DFT results

When the (110) face of Y2NiF8 (No. 12) (16.5 Å slab) is calculated with PBEsol, the CBM depth below vacuum is 3.78 eV.
We ran rVV10 on a two-dimensional (2D) nanosheet of WSTe (No. 51) (2-layer) and found that its cleavage energy is 0.48 J m⁻².
When the neutral V_F defect in Cs2BiF6 (No. 164) (supercell size: 27 atoms, reference: pure elements) is calculated with PBEsol (remark: doubtful: a missing or small moment may come from starting with too little spin, or none), the formation enthalpy is 1.52 eV.
When Bi substituting for Fe in Co2FeSi (Fm-3m) (12.5% Bi) is calculated with PBEsol, the density of electronic states g(E) within roughly 0.4 eV on either side of the Fermi level is 1.032 states/eV per atom, the near-EF spin polarization is -61.75 %, the cell spin magnetic moment is 38.85 μ_B and the maximum atom-resolved spin moment is 2.742 μ_B.
We ran PBEsol on Ga substituting for Zn in Sc3ZnAl2 (P4/mmm) (1 in 4) and found that its density of electronic states g(E) within roughly 0.4 eV on either side of the Fermi level is 0.549 states/eV per atom.
When the (010) face of MnFe2Ni3 (No. 38) (5.2 Å slab) is calculated with BEEF-vdW (remark: doubtful: it includes the strain energy of another functional's geometry), the specific surface energy is 2.06 J m⁻².
When a neutral In-on-Mg antisite (next to 1 Ga, 8 In and 3 Mg) in Mg4In5Ga (P-1) (30-atom cell) is calculated with rev-vdW-DF2, the density of electronic states g(E) within roughly 0.4 eV on either side of the Fermi level is 0.393 states/eV per atom.
We ran r²SCAN on the Mo_Cu defect in L11 PtCu (No. 166) (on 1 of 16 sublattice sites) and found that its density of electronic states g(E) within roughly 0.4 eV on either side of the Fermi level is 0.551 states/eV per atom.
We ran HISS on the (110) face of RuIr3 (No. 123) (5.7 Å slab) and found that its computed energy band gap is 0.00 eV.
We ran r²SCAN on the (11-20) surface of Na2AgAuTe2 (P-6m2) (4.7 Å film) and found that its ionization potential (IP) is 4.49 eV.
When Na3LiPtO4 (No. 8) is calculated with OFR2 (remark: doubtful: it includes the strain energy of another functional's geometry), the Li4PtO4–Na4PtO4 mixing energy (I4/m endmembers as reference) is 26.06 meV/atom.
When NbSe2Cl2 (No. 2) is calculated with rev-vdW-DF2, the hole conductivity effective mass (directional harmonic mean) is 1.981 m0.
When the Li_Zn defect in Mg2ZnBN3 (No. 194) (on 1 of 6 sublattice sites) is calculated with r²SCAN (remark: doubtful: the moment doesn't fit the electron count, so bands are partly filled on this k-mesh), the cell spin magnetic moment is 0.680 μ_B and the maximum atom-resolved spin moment is 0.178 μ_B.
We ran WC on Cd substituting for Si in Nb3Si2 (P4/mbm) (1 in 12) (remark: doubtful: it includes the strain energy of another functional's geometry) and found that its ΔE_sub is 2.52 eV.
We ran PBEsol on the Sr_Ca defect (4-fold site) in Ca5Ga3 (No. 69) (on 1 of 20 sublattice sites) and found that its density of electronic states g(E) within roughly 0.4 eV on either side of the Fermi level is 0.852 states/eV per atom.
We ran r²SCAN on TaNb2Mo2W (No. 12) and found that its computed energy band gap is 0.00 eV.
When YCo2P2 (No. 129) is calculated with SevenNet-0 (machine-learned potential), the ΔEf is -1.04 eV/atom.
When a sheet of C2N2H5Cl (Cmc21) (2 layers) is calculated with rVV10, the CBM effective mass is 5.15 m0.
We ran MACE-MPA-0 (machine-learned potential) on the (100) face of Sc2Pt5Zn (No. 55) (13.9 Å slab) and found that its specific surface energy is 1.81 J m⁻².
When the (101) surface of Th2Ge (I4/mcm) (4.6 Å film) is calculated with r2SCAN+rVV10, the specific surface energy is 1.49 J m⁻².
When the neutral V_Sn defect in Pt9AlSn2 (No. 123) (supercell size: 24 atoms, reference: pure elements) is calculated with HSE06 (remark: doubtful: it includes the strain energy of another functional's geometry), the formation enthalpy is 3.47 eV.
We ran PBEsol on the Zr_Ru defect in hexagonal close-packed Ru (on 1 of 36 sublattice sites) and found that its density of electronic states g(E) within roughly 0.4 eV on either side of the Fermi level is 0.825 states/eV per atom.
When BiSe2 (No. 12) is calculated with rVV10, the cell volume per atom is 29.1 Å^3/atom.
When MoGe5N8 (No. 6) (pair in the middle configuration) is calculated with r²SCAN, the closest separation of the Mo atom pair is 3.395 Å.
When TaCo2In (No. 225) is calculated with LAK, the density of electronic states g(E) within roughly 0.4 eV on either side of the Fermi level is 0.350 states/eV per atom, the near-EF spin polarization is 10.13 % and the maximum atom-resolved spin moment is 1.327 μ_B.
We ran PBEsol on Hf4TiC2N3 (Immm) and found that its incompressibility is 268 GPa.
We ran PBEsol on the In_Si defect (site 2 of 4) in HfTi4Mo3Si8 (No. 25) (on 1 of 16 sublattice sites) and found that its ΔE_sub is 1.34 eV.
When Sc-site vanadium (next to 3 Se) in Sc7Co2Se2 (No. 44) (on 1 of 21 sublattice sites) is calculated with PET-OMat-S (machine-learned potential), the ΔE_sub is 1.72 eV.
We ran HSE12s on the (10-10) face of FrMnBr3 (No. 194) (13.2 Å slab) (remark: not the ground state) and found that its ionization potential (IP) is 6.16 eV.
We ran optPBE-vdW on the (010) face of Ti2N2S (No. 36) (5.9 Å slab) and found that its ionization potential (IP) is 5.59 eV.
We ran BLYP on the In_Cd defect (site 2 of 3) in CdZnTe2 (No. 5) (on 1 of 9 sublattice sites) and found that its computed largest spacing between adjacent energy levels near the Fermi level is 0.608 eV and its computed energy gap between occupied and unoccupied states is 0.000 eV.
When the (100) face of Na2Fe2OSe2 (No. 139) (6.0 Å slab) is calculated with PBEsol, the average distance from each atom to its closest neighbor is 2.302 Å, the slab thickness between the outermost nuclei is 4.163 Å and the smallest interatomic separation is 1.944 Å.